monoclinic Ta3SbO10 in Pm, monoclinic, +0.75% [010] uniaxial strain by GGA-PBE -> distance from antimony to the furthest atom in its first coordination sphere 2.156 Å, average lateral strain -0.041 %
tetragonal tin(IV) oxide in P4_2/nmc, tetragonal, in the unit cell of ZrO2 by GGA-PBE (remark: without LO-TO splitting) -> top zone-centre optical mode 673 cm-1 [expt.: unstrained SnO2 (rutile, P42/mnm): highest zone-centre phonon 777 cm⁻¹ (single crystal, B2g mode)]
orthorhombic CoWP in Pnma, orthorhombic, -1.2% equibiaxial strain in (001) by GGA-PBEsol -> calculated bandgap 0.00 eV
tetragonal MnFePtCo in P4mm, tetragonal by GGA-PBE -> mean density of states in a window of roughly ±0.2 eV centred on EF 0.716 states/eV per atom, mean Fermi velocity ⟨vF⟩ 3.008 10⁵ m/s, spin polarization near EF -56.16 %, largest single-site spin moment (m_max) 3.537 μ_B
tetragonal strontium zirconium trioxide in P4/mbm, tetragonal by DFT-LDA (remark: doubtful: it includes the strain energy of another functional's geometry) -> relative energy vs. the Pnma polymorph 22.57 meV per atom
hexagonal gallium monophosphide by GFN1-xTB (tight binding) -> shear sound speed (polycrystalline) 3.263 km s⁻¹, Debye temperature ΘD from the average sound velocity 382.3 K [expt.: GaP (F-43m): transverse speed of sound 3.75 km/s; GaP (zincblende, F-43m): Debye temperature 460 K (300 K)]
monoclinic Mn5C2 in C2/c, monoclinic, (001) plane strained biaxially by +3%, remaining dimensions unchanged by GGA-PBEsol -> mean nearest-neighbour distance 1.983 Å, minimum first-shell coordination distance d_min of C 1.974 Å, distance from carbon to the furthest atom in its first coordination sphere 2.249 Å
Ti2CSn MAX phase in P6_3/mmc, hexagonal by GGA-PBEsol (remark: without LO-TO splitting) -> top zone-centre optical mode 629 cm-1